DFT results

With r2SCAN, we obtain for NaAuC2 (space group C2/m) a static relative permittivity of 7.6.
Calculations on Rb2ScInBr6 (space group R-3) with PBEsol yield a static relative permittivity of 12.9.
Calculations on Mg2CdTe2Se (space group Cmc21) with PBEsol yield a static relative permittivity of 8.8.
With PBEsol, we obtain for Ga4Al2P3As3 (space group P-4m2) (uniaxial [100] strain of +3%) (remark: doubtful) a static relative permittivity of 13.3.
Calculations on barium yttrium oxide (BaY2O4) (space group Cmcm) with PBEsol yield a static relative permittivity of 19.9.
With PBEsol, we obtain for RbNa2LaI6 (space group R3) a static relative permittivity of 7.0.
With PBEsol, we obtain for Rb2Cd2F4BrCl (space group I4mm) a static relative permittivity of 5.6.
Calculations on Ag2SnF6 (space group P-31m) (using the Na2SnF6 cell parameters) with PBEsol (remark: doubtful) yield a static relative permittivity of 7.8.